Computed values

LiCa₂PdN (space group P4/mmm, No. 123) | r2SCAN meta-GGA | dNN(Li–N) 1.96 Å | dNN(Ca–N) 2.42 Å | dNN(Ca–Pd) 3.11 Å
C13H10Cl2O3 (space group P-1) | r²SCAN+rVV10 | dNN(H–O) 0.98 Å | dNN(C–H) 1.08 Å | dNN(C–O) 1.24 Å | C–C nearest-neighbor distance 1.37 Å | dNN(C–Cl) 1.73 Å
Y₂Ni₄ZnSi₃ (space group P4̄m2, No. 115) | r2SCAN meta-GGA | dNN(Ni–Si) 2.27 Å | dNN(Ni–Zn) 2.36 Å | dNN(Y–Ni) 3.02 Å
BaMg2F6 (space group P4/mmm) | r2SCAN meta-GGA | dNN(Mg–F) 1.86 Å | dNN(Ba–F) 2.74 Å
Ba₂SnSb₂ (space group Cmc2₁, No. 36) | r²SCAN+rVV10 | dNN(Sn–Sb) 2.85 Å | dNN(Ba–Sb) 3.46 Å
SrCeI₄ (space group C2/c, No. 15) | r²SCAN+U | dNN(Ce–I) 3.34 Å | dNN(Sr–I) 3.36 Å
SrIn₄Ga (space group Cmcm, No. 63) | r2SCAN meta-GGA | dNN(In–Ga) 2.91 Å | In–In nearest-neighbor distance 3.14 Å | dNN(Sr–In) 3.42 Å
CH3LiO3 (space group Pna21) | r²SCAN+rVV10 | dNN(H–O) 0.98 Å | dNN(H–C) 1.10 Å | dNN(C–O) 1.26 Å | dNN(Li–O) 1.90 Å
RaGa₂SiS₆ (space group P1, No. 1) | r2SCAN meta-GGA | dNN(Si–S) 2.12 Å | dNN(Ga–S) 2.24 Å | dNN(Ra–S) 3.51 Å
Li2Cd2TeO6 (space group C2/m) | r2SCAN meta-GGA | dNN(Te–O) 1.93 Å | dNN(Li–O) 2.03 Å | dNN(Cd–O) 2.31 Å
CaCuZn (space group Imm2, No. 44) | r2SCAN meta-GGA | dNN(Cu–Zn) 2.54 Å | dNN(Ca–Cu) 3.01 Å | dNN(Ca–Zn) 3.03 Å
FeRh₉Zn₂ (space group P4/mmm, No. 123) | r2SCAN meta-GGA | dNN(Fe–Rh) 2.66 Å | Rh–Rh nearest-neighbor distance 2.66 Å | dNN(Rh–Zn) 2.68 Å
Cr₃FeRh₄ (space group I4/mmm, No. 139) | r2SCAN meta-GGA | dNN(Cr–Rh) 2.63 Å | dNN(Fe–Rh) 2.63 Å
NaCdSbS3 (space group C2/c) | r2SCAN meta-GGA | dNN(Sb–S) 2.45 Å | dNN(Cd–S) 2.57 Å | dNN(Na–S) 2.89 Å
Sc₂CrHfS₆ (space group R3, No. 146) | r2SCAN meta-GGA | dNN(Cr–S) 2.50 Å | dNN(Hf–S) 2.51 Å | dNN(Sc–S) 2.55 Å
LaNi₂ (space group C2/m, No. 12) | r2SCAN meta-GGA | Ni–Ni nearest-neighbor distance 2.35 Å | dNN(La–Ni) 2.86 Å